Simulation summary

scandium trialuminide (Al$_3$Sc) [Pm$\bar{3}$m], ruthenium on a scandium site at a coherent twin boundary (CTB) on (111), reflection twin boundary, value at this site minus that at its bulk site by PBEsol on rescaled r2SCAN geometries (VASP) (remark: not checked against measurements; the reference site may not be converged; a lower structure may be missing) -> site energy at 0.0 Å from the fault center with 12 Al neighbors -0.049 eV, site energy at 2.3 Å from the fault center with 12 Al neighbors -0.262 eV
transition state of the gas-phase ligand exchange Pt(acac)2 + SiCl4 → Pt(acac)Cl + SiCl3OC(CH3)(CHC(CH3)(O)), singlet path, step 1 of 2; acac: acetylacetonate by ωB97X-D3(BJ) -> silicon–oxygen distance for the bond that the reaction forms 1.86 Å, Mayer bond order for the silicon–oxygen bond established in the course of the reaction 0.66
B1 magnesium oxide, (Sc$_\text{Mg}$–Li$_\text{Mg}$) defect complex, charge +1, spin 1/2, about Cs symmetry, nucleus: O with 5 Mg at 2.06 to 2.11 Å and 1 Li at 2.07 Å, 2.99 Å from the atom with the most spin, mean of 2 alike by HSE06 (remark: HSE06, which gave the structure, may spread the hole too far) -> PAW-sphere p spin population of the atom 0.050 electrons
the gas-phase protolysis SiI(CH3)3 + HI → SiI2(CH3)2 + CH4 by ωB97X-D3(BJ) -> entropy change of the reaction at 298 K and 1 bar -4.7 J/(mol K), ΔZPE of reaction 9.3 kJ/mol
Al(CH$_3$)$_2$Cl* → Al(CH$_3$)Cl* + CH$_3$* on Al/Ir-terminated IrAl(110) with 15.6 Ir/nm² preadsorbed, 1.02 nm² surface supercell by RPBE//rev-vdW-DF2 (remark: further bonds break past the saddle) -> TS energy vs. gas-phase reactant -1.08 eV
an O vacancy in amorphous In-Ga-Zn oxide (In:Ga:Zn = 2:1:2), 161-atom sample no. 1 by r2SCAN (remark: a learned potential made the glass; not checked against measurements) -> mean relative energy of all O-site configurations, each locally relaxed only, vs. the lowest-energy structure found, charge +2 1.86 eV
thermal ALD of Mo on Mo(110) from Mo(PhMe)2, then O3, then H2, doses: 10 Pa for 2 s then 100 Pa for 10 s then 100 Pa for 10 s, with 5 s purges by a mean-field microkinetic model on optB88-vdW//rev-vdW-DF2 (worse than guessing on published processes) (remark: this model missed its lab check; depends on steps whose barriers are unknown; the model has no sink for the precursor's carbon, so any that stays limits growth; saturation is unsure, as dense layers rebuild the surface; self-limited growth) -> net Mo atom uptake per ALD cycle at 400 °C 1.1 atoms/nm²
planar-constrained hexagonal h-Al$_{0.67}$Sc$_{0.33}$N with 16.7% of the cations replaced by Y, lattice-matched in plane to wurtzite (0001), biaxially strained by +3%, one SQS supercell (Al$_{24}$Sc$_{16}$Y$_8$N$_{48}$) by r2SCAN (remark: not checked against measurements) -> a 3.506 Å, c-axis lattice parameter 4.532 Å
the reaction Si2H6* + I* → SiH3SiH2* + HI* on Si-terminated NbSi2(10-12) precovered with 5.2 I per nm², 1.53 nm² cell by harmonic transition-state theory on optB88-vdW//rev-vdW-DF2 (remark: the same calculation in rev-vdW-DF2 missed its lab check on clean surfaces' barriers; the layer rearranges into a higher form than its reference, and a lower one may exist; the barrier may be too high, as the path starts above the reactants' lowest state) -> log10 k$_b$ (s⁻¹ per site, unit coverages) at 300 °C -11.9
gallium zinc oxide (amorphous, 5 Ga per 1 Zn), Ga atom (bonded to 3 O and 1 H; to 4 O without the defect; 1.73 Å from the defect) at an O vacancy holding two H (charge +2; as one H on metal and a hydroxyl; the missing O was bonded to 3 Ga; nearest metals Ga at 1.8 Å, Ga at 1.8 Å, Ga at 2.5 Å, Ga at 3.3 Å and Ga at 3.4 Å) by r2SCAN (remark: not checked against measurements; a learned potential made the glass; without the cell's charged background, about 0.2 eV higher per unit of positive charge; with the core hole its sign may differ) -> ΔE$_B$(Ga 1s, initial state) with respect to the pristine-film Ga average 0.97 eV, change in the atom's initial-state Ga 1s binding energy on introducing the defect 0.84 eV
silicon adatom on free-standing single-layer 1T-SnS$_2$ by dielectric-dependent range-separated hybrid r2SCAN (remark: the adatom has sunk in, nearly as a split interstitial; the same atoms are lower as another defect; a charge is only barely stable; such values missed their lab check) -> (-2/-1) defect level above the top of the valence band 3.47 eV, (-2/-1) defect level below the bottom of the conduction band 0.12 eV, absolute (-1/-2) transition level (vacuum level = 0) -4.56 eV
amorphous In-Ga-Zn oxide (In:Ga:Zn = 3:2:1), O atom (bonded to 2 In, 1 Ga and 1 Zn at 1.89 to 2.21 Å), defect-free, quenched sample 7 by LAK on r2SCAN geometries (remark: such values missed their lab check; a learned potential made the glass) -> ¹⁷O quadrupole coupling constant (C_Q) -1.95 MHz
4H-silicon carbide, C vacancy defect neighboring a vanadium-for-Si substitution, 4H polytype, charge 0, spin 1/2, on the hexagonal site of C and the hexagonal site of Si, about Cs symmetry, nucleus: Si with 3 C at 1.88 to 1.93 Å, 2.72 Å from the atom with the most spin by r2SCAN on HSE06 geometries (remark: the isotropic part lacks core polarization) -> isotropic hyperfine interaction with the ²⁹Si nucleus 186 MHz, ²⁹Si anisotropic hyperfine parameter b (with A∥ = a + 2b) 17.1 MHz
vacancy-compensated Er-doped Pca2₁ Hf$_{0.5}$Zr$_{0.5}$O$_2$, Er on 6.25% of cation sites and vacancies on 1.56% of O sites, epitaxially strained to the (001) plane of the polar phase at +2% biaxial strain, in its own lowest-energy orientation, single Hf$_{15}$Zr$_{15}$Er$_2$O$_{63}$ SQS by HSE06 on r2SCAN+rVV10 geometries (remark: not checked against measurements; 4f levels left out) -> theoretical band gap (counting any defect levels) 4.94 eV
diamond cubic Si [Fd-3m], S on Si's site next to Te on Si's site, in its lowest form at each charge by HSE06 -> minimum principal component of the elastic dipole tensor, charge state +1, Fermi level at the valence band maximum (positive for expansion) 4.1 eV, middle eigenvalue of the elastic dipole tensor, charge state +1, E$_F$ at the valence band maximum (positive for lattice expansion) 4.1 eV, P$_{max}$(q = +1, E$_F$ = E$_{VBM}$), largest eigenvalue of the elastic dipole tensor (positive = expansion) 13.4 eV
In-Ga-Zn oxide (amorphous, 4:1:1 metal atomic ratio), Zn atom (bonded to 5 O; 2.55 Å from the defect) at interstitial H (charge +1; as a hydroxyl; nearest metals In at 2.5 Å, Zn at 2.5 Å, In at 2.6 Å, In at 2.8 Å and In at 3.0 Å) by r2SCAN (remark: not checked against measurements; a learned potential made the glass; without the cell's charged background, about 0.2 eV higher per unit of positive charge; with the core hole its sign may differ) -> ΔE$_B$(Zn 1s, initial state) with respect to the pristine-film Zn average -0.04 eV, change in the atom's initial-state Zn 1s binding energy on introducing the defect 0.23 eV